amorphous InZnO_x (In/Zn = 1/2), O atom (bonded to 2 In and 2 Zn; 3.04 Å from the defect) at an O vacancy with one H 2.9 Å away (charge -1; as H on metal; the missing O was bonded to 1 In and 3 Zn; the metals nearest to the vacant site are Zn at 1.5 Å, Zn at 1.6 Å, Zn at 1.9 Å, In at 2.7 Å and In at 2.9 Å)
functional: LAK on r2SCAN geometries
remark: such values missed their lab check; a learned potential made the glass; metals trap two of the electrons, and in HSE06 such forms are almost never as stable as charge +1
¹⁷O quadrupolar coupling constant C_Q: -3.68 MHz

Ce_Zn-doped Zn$_{2}$SnO$_{4}$ (P$_{4122}$) at 6.25% site fraction, 1.5×10²¹ Ce/cm³, uncharged dopants in a regular array, each next to 4 oxygen atoms, r2SCAN lattice as before doping, point symmetry 2 at the dopant, SOC ignored
functional: TASK on r2SCAN geometries
remark: not checked against measurements
mean energy of the second-lowest majority-spin Ce f level in the conduction band (above the valence band edge): 4.86 eV
bottom of the second-lowest majority-spin Ce f level in the conduction band (above the valence band edge): 4.58 eV
top of the second-lowest majority-spin Ce f level in the conduction band (above the valence band edge): 5.17 eV
filling of the second-lowest majority-spin Ce f level in the conduction band: 0.0 %
share on Ce of the second-lowest majority-spin Ce f level in the conduction band: 92 %

amorphous In-Zn oxide (In:Zn = 5:1), O atom (of a hydroxyl; neighbours Zn at 1.98 Å (which has 4 O), Zn at 2.12 Å (5 O), In at 2.21 Å (6 O); H at 1.026 Å; 1.03 Å from the defect) at interstitial H (charge +1; as a hydroxyl; nearest metals Zn at 2.5 Å, Zn at 2.5 Å, In at 2.7 Å, In at 2.7 Å and In at 2.8 Å)
functional: LAK ΔSCF on r2SCAN geometries
remark: a learned potential made the glass; without the cell's charged background, about 0.2 eV higher per unit of positive charge
oxygen 1s core-level binding energy minus its mean value in the film without defects: 1.26 eV

hexagonal GaN, complex formed by a missing N atom and a substitutional Fe impurity at the Ga site, lowest formation energy configuration for each q
functional: DFT-r2SCAN
remark: not checked against measurements
charge-state -1 relaxation volume, Fermi level pinned to the valence band edge: -5.5 Å3
relaxation volume ΔV$_{rel}$ of the -1 charge state, Fermi energy at the conduction band edge: -11.2 Å3
strain derivative of the defect formation energy, dE_f/dε, for biaxial tension in the (001) plane, q = -1, E$_{F}$ at the VBM: 16 meV/%
strain coefficient of the formation energy for uniaxial stress along [100], tension positive, charge state q = -1, E$_{F}$ = VBM: 5 meV/%

subsurface interstitial O under the Ir(111) surface, the most weakly bound atom of an adsorbed layer of 15.5 O atoms/nm² (9 per cell), with the others left on the surface, most stable site up to 2.15 Å deep
functional: BEEF-vdW on rescaled rev-vdW-DF2 geometries
remark: the same calculation in rev-vdW-DF2 missed its lab check on pure metals; metastable, as a structure with a displaced host atom lies lower; reference state: metastable, as a structure with a displaced host atom lies lower
relative energy vs. surface O: 1.22 eV

C (space group Fd$\bar{3}$m), complex formed by a substitutional O impurity and a substitutional Be impurity, charge +1, spin 1/2, about Cs symmetry, nucleus: C with 3 C at 1.50 to 1.51 Å and 1 Be at 1.75 Å, with the most spin
functional: DFT-HSE06
¹³C hyperfine A-tensor eigenvalue closest to zero: 30.6 MHz
¹³C hyperfine tensor eigenvalue with the second-largest absolute value: 31.2 MHz
¹³C hyperfine principal value A$_{zz}$ (largest in magnitude): 150 MHz
core-polarization correction to the ¹³C Fermi-contact hyperfine coupling: -45.0 MHz

single B atom inserted into amorphous Ti$_{60}$Ni$_{40}$, in one cell, at the most stable site, with nearby atoms Ni 2.12, Ni 2.17, Ti 2.32, Ti 2.39, Ti 2.44, Ti 2.45, Ti 2.53, Ti 2.56, Ti 2.59 Å away
functional: DFT-r2SCAN
remark: a most stable site has a host atom moved to another place, and a lower one may have been missed; a learned potential made the glass
frequency of the lowest of three localized B vibrations with the host held fixed: 338 cm-1
second-highest of the three vibrational frequencies of B in the frozen host: 465 cm-1
highest of the three B vibrational frequencies with host atoms fixed: 477 cm-1

wurtzite AlN with Mg on 25% of the cation sites and Hf on 25% of the cation sites, with the dopants filling adjacent basal planes in turn, stress-free, Al24Mg12Hf12N48 cell, uniform polarization reversal through the layered hexagonal structure
functional: DFT-PBEsol
remark: not checked against measurements
switching barrier E$_{b}$: 38.5 meV per formula unit
energy difference between the reversed and initial states at fixed dopant positions: 0.0 meV per formula unit
spontaneous polarisation along c, taken as half the switched charge: 117.8 μC cm⁻²